[r²SCAN+rVV10] zinc blende Al0.67Sc0.33N with Ga on 50% of the cation sites, stress-free, one quasi-random Ga24Sc16Al8N48 cell (remark: not checked against measurements): energy relative to the wurtzite phase = 68.6 meV per formula unit
[ωB97M-V/SMD//B3LYP-D4] aqueous cleavage of the Hf-O bond of Hf(OH)3-OZr(OH)3 (a cluster model of doped or mixed HfO2) by H3PO4, 3 additional explicit waters, etchant concentration 1 mol/L, via initial coordination of the entering group to the metal (remark: this method missed its lab check; rough, as its top isn't a saddle; B3LYP-D4 and ωB97M-V disagree, so the saddle may be misplaced; the metal has fewer neighbors than in many solids, so may react far more easily than its film; the metal may hold too few waters; ωB97M-V's barriers on metals are below measured ones; forms with a further bridge, which can be much lower, were left out): overall free-energy barrier ΔG‡ (25 °C, largest climb from the reactants or any earlier minimum, even an off-pathway one) = 90.7 kJ/mol, log10 of the reaction rate per bond in 1/s from the Eyring equation at 25 °C with 1 M etchant = -3.1
[binary-encounter-Bethe (BEB) theory on Hartree-Fock orbitals with an ωB97M-V threshold] gaseous AlFCl2, name: dichlorofluoroaluminium (remark: not checked against measurements): peak total electron-impact ionisation cross-section = 8.95 Å², electron energy at which the ionization cross section peaks = 77 eV
[LC-ωPBE-D3(BJ)/SMD//B3LYP-D4 with no outer waters] aqueous conversion of [RuOF3(OH)(H2O)] (distorted octahedral, singlet) to [RuOF3(OH)(H2O)] (octahedral, triplet) (remark: not checked against measurements): standard ΔG at 25 °C = 7.5 kJ/mol
[r2SCAN meta-GGA] amorphous In-Ga-Zn oxide (In:Ga:Zn = 1:1:2), In atom (with a share of the trapped electrons; neighbours O at 2.14, 2.15, 2.29 and 2.31 Å; nearest metal In at 2.80 Å; 5.02 Å from the defect) at interstitial H (charge -1; as a hydroxyl; nearest metals Ga at 2.4 Å, In at 2.6 Å, Zn at 2.9 Å, Ga at 3.1 Å and Ga at 3.3 Å) (remark: such values missed their lab check, which had only other elements; a learned potential made the glass; metals trap two of the electrons, and in HSE06 such forms are almost never as stable as charge +1; includes a lasting rearrangement of the glass): ¹¹⁵In quadrupolar coupling constant C_Q = 322 MHz, asymmetry parameter η of the electric field gradient tensor = 0.28
[HISS] regular Si-Si bond with added H near the interface of Si4O5N2 on Si(001), 1.0 Å from interface 1 on the Si side (remark: one site in one model; the defect moves or rebonds away from this site; not checked against measurements): binding energy Eb referenced to an isolated H atom, positive for a bound state, with the defect charge unchanged at 0 = 1.51 eV, hydrogen binding energy referenced to the free atom for a Fermi level at the silicon conduction band edge (positive when bound) = 1.51 eV
[r²SCAN+rVV10//rev-vdW-DF2] the reaction CH3N(CH2)CH2CN(CH3)CH3* + O* → CH3N(CH)CH2CN(CH3)CH3* + OH* on Ni(111) (remark: not checked against measurements): energy of reaction with all species adsorbed separately = 0.08 eV
[optB88-vdW//r²SCAN+rVV10] bare TiSi2(001) in the C54 phase, reaction [C4H9S]* + Ru(tmm)(CO)3 → [C4H9S]Ru(tmm)(CO)2* + CO (Ru(tmm)(CO)3 = tricarbonyl(trimethylenemethane)ruthenium) at a full inhibitor layer of butanethiol (bound by BuSH → C4H9S* + H*; 5.1 per nm²), less one molecule per cell,, surface cell area 1.57 nm² (remark: not checked against measurements; other bonds change too; the slab has a lower form): ΔE_rxn (separated reactants → adsorbed products) = 0.92 eV, ΔE_rxn (separated reactants → separated products) = 0.75 eV
[LDA on r²SCAN+rVV10 geometries] unsupported (010) nanosheet comprising 4 cationic layers of orthorhombic Pca21-ZrO2, c as the polar axis, uptake of 2 H2O per surface in a 27 Å² cell (remark: not checked against measurements; it may have no barrier to the lower form; only metastable): relative energy (references: bulk monoclinic P21/c and free H2O, 0 K) = -150.8 meV per cation
[r²SCAN ΔSCF on r²SCAN+rVV10 geometries] bare a-InGaZnO4, F atom (bonded to Ga and Zn of the surface) of reacted F2 (split into F (on Ga and Zn) and F (on Zn)), at a coverage of 0.86/nm² (remark: its lab check passed, but had no case like this; one small patch, and a learned potential made the glass; other products may be lower): fluorine 1s ionisation energy referred to the adsorbate-free surface's vacuum level after calibration against a single measured line = 690.51 eV
[r²SCAN+rVV10 on rescaled rev-vdW-DF2 geometries] substitutional Ta at a site 1.8 Å below the Cu(100) surface (remark: the same calculation in rev-vdW-DF2 missed its lab check on pure metals): substitutional energy of Ta at the Cu site (μ_Ta and μ_Cu from the pure solids) = 1.13 eV, solute segregation energy (zero at the corresponding site 5.4 Å deep, negative where this site is more stable) = -0.09 eV
[r²SCAN-D4//ωB97X-D3(BJ)] gas-phase EI fragmentation pathway CHF2OCH3 + e⁻ → CH3OCHF + F⁺ + 2e⁻, parent molecule: difluoromethyl methyl ether: 0 K thermochemical limit for the reaction = 22.69 eV